orthorhombic La$_{3}$SiTe$_{2}$ (Immm) | r²SCAN+rVV10 | ρλ figure of merit along the worst transport axis 32.6 ×10⁻¹⁶ Ω m²
monoclinic VZn$_{2}$Al$_{8}$ (C2/m) | DFT-r2SCAN | ρλ figure of merit along the worst transport axis 20.1 ×10⁻¹⁶ Ω m²
Pd2PtAu3 (P-1) | DFT-r2SCAN | ρλ figure of merit along the worst transport axis 17.5 ×10⁻¹⁶ Ω m²
tetragonal GdRu$_{2}$Si$_{2}$ (I4/mmm) | DFT-r2SCAN | ρλ figure of merit along the worst transport axis 16.5 ×10⁻¹⁶ Ω m² | spin polarization P of the electric current 20 %
monoclinic LaPdScS$_{3}$ (P2$_{1}$/m) | DFT-r2SCAN | ρλ figure of merit along the worst transport axis 416 ×10⁻¹⁶ Ω m²
monoclinic ZrNbNi (P2$_{1}$/m) | DFT-r2SCAN | ρλ figure of merit along the worst transport axis 26.7 ×10⁻¹⁶ Ω m²
tetragonal LaPd$_{2}$PtP (P4/nmm) | DFT-r2SCAN | ρλ figure of merit along the worst transport axis 22.2 ×10⁻¹⁶ Ω m²
monoclinic Gd$_{2}$AlGe$_{2}$ (C2/c) | DFT-r2SCAN | ρλ figure of merit along the worst transport axis 55.4 ×10⁻¹⁶ Ω m² | spin polarization P of the electric current -23 %
tetragonal Ni$_{9}$Sn$_{2}$S$_{2}$ (I-4m2) | DFT-r2SCAN | ρλ figure of merit along the worst transport axis 43.9 ×10⁻¹⁶ Ω m²
Ca4AuSnN2 (Amm2) | DFT-r2SCAN | ρλ figure of merit along the worst transport axis 314 ×10⁻¹⁶ Ω m²
orthorhombic K$_{3}$Au$_{5}$Pb (Imma) | DFT-r2SCAN | ρλ figure of merit along the worst transport axis 87.2 ×10⁻¹⁶ Ω m²
TiCo2Pt (P4/mmm) | DFT-r2SCAN | ρλ figure of merit along the worst transport axis 14.9 ×10⁻¹⁶ Ω m² | spin polarization P of the electric current -43 %
Rh2Ga2Ge (P-3m1) | DFT-r2SCAN | ρλ figure of merit along the worst transport axis 13.9 ×10⁻¹⁶ Ω m²
tetragonal Ni$_{2}$IrZn$_{4}$ (I4/mmm) | DFT-r2SCAN | ρλ figure of merit along the worst transport axis 19.0 ×10⁻¹⁶ Ω m²
tetragonal Sr$_{4}$Ca$_{4}$Mg (I4/mmm) | DFT-r2SCAN | ρλ figure of merit along the worst transport axis 23.0 ×10⁻¹⁶ Ω m²
hexagonal Sc$_{3}$Ni$_{11}$Si$_{4}$ (P6$_{3}$/mmc) | DFT-r2SCAN | ρλ figure of merit along the worst transport axis 25.8 ×10⁻¹⁶ Ω m²
orthorhombic Ca$_{2}$GeSi (Amm2) | DFT-r2SCAN | ρλ figure of merit along the worst transport axis 52.2 ×10⁻¹⁶ Ω m²
La2Cu4Al3Sn (P-4m2) | DFT-r2SCAN | ρλ figure of merit along the worst transport axis 20.6 ×10⁻¹⁶ Ω m²
tetragonal Ba$_{4}$Au (I4$_{1}$/amd) | DFT-r2SCAN | ρλ figure of merit along the worst transport axis 56.0 ×10⁻¹⁶ Ω m² | spin polarization P of the electric current 9 %
La6Sb2AsTe3 (C2/m) | r²SCAN+rVV10 | ρλ figure of merit along the worst transport axis 32.8 ×10⁻¹⁶ Ω m²
tetragonal Sc$_{4}$HfN$_{4}$ (I4/m) | DFT-r2SCAN | ρλ figure of merit along the worst transport axis 27.1 ×10⁻¹⁶ Ω m²
Ca2LaN (P4/nmm) | r²SCAN+rVV10 | ρλ figure of merit along the worst transport axis 93.4 ×10⁻¹⁶ Ω m² | spin polarization P of the electric current -4 %
orthorhombic Ta$_{3}$NiRu$_{2}$ (Cmmm) | DFT-r2SCAN | ρλ figure of merit along the worst transport axis 35.4 ×10⁻¹⁶ Ω m²
monoclinic Ge$_{2}$AsTe$_{6}$ (C2/c) | r²SCAN+rVV10 | ρλ figure of merit along the worst transport axis 43.9 ×10⁻¹⁶ Ω m²
monoclinic Ca$_{2}$FeSi$_{2}$ (C2/m) | DFT-r2SCAN | ρλ figure of merit along the worst transport axis 144 ×10⁻¹⁶ Ω m²
CaPd4P3 (P4/mmm) | DFT-r2SCAN | ρλ figure of merit along the worst transport axis 14.1 ×10⁻¹⁶ Ω m²
orthorhombic Sc$_{7}$S (Cmcm) | DFT-r2SCAN | ρλ figure of merit along the worst transport axis 158 ×10⁻¹⁶ Ω m² | spin polarization P of the electric current 41 %
monoclinic NaSr$_{2}$TeO$_{6}$ (P2$_{1}$/c) | DFT-r2SCAN | ρλ figure of merit along the worst transport axis 281 ×10⁻¹⁶ Ω m² | spin polarization P of the electric current -100 %
ScNi2Ga (P63/mmc) | DFT-r2SCAN | ρλ figure of merit along the worst transport axis 13.5 ×10⁻¹⁶ Ω m²
ZrPd9Sn2 (P4/mmm) | DFT-r2SCAN | ρλ figure of merit along the worst transport axis 35.2 ×10⁻¹⁶ Ω m²
orthorhombic PtSi (platinum monosilicide) (Cmcm) | DFT-r2SCAN | ρλ figure of merit along the worst transport axis 23.8 ×10⁻¹⁶ Ω m²
Hf3Cu4Si4 (Immm) | DFT-r2SCAN | ρλ figure of merit along the worst transport axis 22.2 ×10⁻¹⁶ Ω m²